TiTaSn4 (I4/mcm), neutral Ta vacancy, 24-atom cell, from the pure elements by MACE-MPA-0 (machine-learned potential) => E<sub>form</sub> 0.9 eV
SrLaAg<sub>2</sub>Ge<sub>2</sub> (P-3m1), neutral La vacancy, relative to the pure elements, supercell of 24 atoms by DFT (PBEsol) => E<sub>form</sub> 4.2 eV
Co<sub>2</sub>HfCSi (Cmcm), neutral C vacancy, relative to the pure elements, supercell of 30 atoms by DFT (r2SCAN) => E<sub>form</sub> 0.7 eV
Ta<sub>5</sub>MoN<sub>6</sub> (P31m), neutral N vacancy (next to 5 Ta), relative to the pure elements, supercell of 36 atoms by SevenNet-l3i5 (machine-learned potential) => E<sub>form</sub> 3.4 eV
Y2Ge (P31m), neutral Ge vacancy (site 2 of 2), 27-atom cell, Y-rich by PET-OMat-S (machine-learned potential) => E<sub>form</sub> 1.0 eV
CaLa<sub>2</sub>Zn (P4mm), neutral La vacancy (13-fold site), relative to the pure elements, supercell of 32 atoms by DFT (r2SCAN) (remark: doubtful) => E<sub>form</sub> 1.6 eV
Cs<sub>2</sub>PdSeTe (Imm2), neutral Cu in an interstitial position, relative to the pure elements, supercell of 35 atoms by N12 (remark: doubtful: it includes the strain energy of another functional's geometry) => E<sub>form</sub> 1.7 eV
LaNiSb2 (P4/nmm), neutral Sb interstitial, 32-atom cell, from the pure elements by DFT (r2SCAN) => E<sub>form</sub> 2.3 eV
Sc5SbTe5 (P-1), neutral Te-on-Sc antisite (site 2 of 3), 33-atom cell, from the pure elements by hybrid DFT (HSE06) (remark: doubtful: it includes the strain energy of another functional's geometry) => E<sub>form</sub> 2.5 eV
bismuth tungstate (P4<sub>2</sub>/mnm), neutral Bi-on-W antisite, relative to the pure elements, supercell of 36 atoms by DFT (PBEsol) => E<sub>form</sub> 6.0 eV
PbCdSnS<sub>3</sub> (P3m1), neutral S-on-Pb antisite, relative to the pure elements, supercell of 24 atoms by hybrid DFT (HSE06) => E<sub>form</sub> 1.4 eV
α-potassium tetrabromozincate, neutral Zn vacancy, relative to the pure elements, supercell of 28 atoms by hybrid DFT (HSE06) (remark: doubtful: it includes the strain energy of another functional's geometry) => E<sub>form</sub> 4.7 eV
NbFe<sub>4</sub>Pd (F-43m), neutral Fe-on-Pd antisite, relative to the pure elements, supercell of 24 atoms by hybrid DFT (HSE06) (remark: doubtful: it includes the strain energy of another functional's geometry) => E<sub>form</sub> 0.4 eV
FrTl<sub>2</sub>F<sub>7</sub> (Cmmm), neutral F self-interstitial, relative to the pure elements, supercell of 30 atoms by DFT (r2SCAN) => E<sub>form</sub> 0.7 eV
H2MnSeO5 (C2/c), neutral H vacancy, 36-atom cell, from the pure elements by DFT (LDA) (remark: not the ground state; doubtful: it includes the strain energy of another functional's geometry) => E<sub>form</sub> 1.3 eV
Y<sub>3</sub>Sc<sub>5</sub>N<sub>8</sub> (P2/m), neutral Sc-on-Y antisite (site 3 of 3), relative to the pure elements, supercell of 32 atoms by DFT (PBEsol) => E<sub>form</sub> -0.5 eV
GeSi7 (P1), neutral Si vacancy (site 1 of 14), 32-atom cell, Si-rich by DFT (PBEsol) (remark: doubtful) => E<sub>form</sub> 3.3 eV
HfTaSe (P4/nmm), neutral Hf vacancy, 24-atom cell, from the pure elements by SevenNet-0 (machine-learned potential) (remark: doubtful: it includes the strain energy of another functional's geometry) => E<sub>form</sub> 1.8 eV
Mg<sub>6</sub>IrPd<sub>2</sub> (P-3m1), neutral Mg vacancy (next to 3 Ir, 7 Mg and 4 Pd), relative to the pure elements, supercell of 36 atoms by MS0 (remark: doubtful: it includes the strain energy of another functional's geometry) => E<sub>form</sub> 0.1 eV
InGa7P5As3 (Cm), neutral P vacancy (site 5 of 5), 32-atom cell, from the pure elements by DFT (r2SCAN) => E<sub>form</sub> 3.5 eV
Hf<sub>6</sub>TiN<sub>7</sub> (R-3), neutral N vacancy (next to 6 Hf), relative to the pure elements, supercell of 28 atoms by DFT (r2SCAN) (remark: doubtful) => E<sub>form</sub> 3.5 eV
ordered ZnS<sub>0.125</sub>Se<sub>0.875</sub> (P1), neutral Se self-interstitial, relative to the pure elements, supercell of 32 atoms by MACE-MPA-0 (machine-learned potential) => E<sub>form</sub> 2.1 eV
FGT (P6<sub>3</sub>/mmc), neutral Fe vacancy (11-fold site), relative to the pure elements, supercell of 36 atoms by PET-OMat-S (machine-learned potential) (remark: doubtful: it includes the strain energy of another functional's geometry) => E<sub>form</sub> 0.7 eV
CsAgZrF<sub>6</sub> (P312), neutral H in an interstitial position, relative to the pure elements, supercell of 27 atoms by DFT (PBEsol) => E<sub>form</sub> 1.2 eV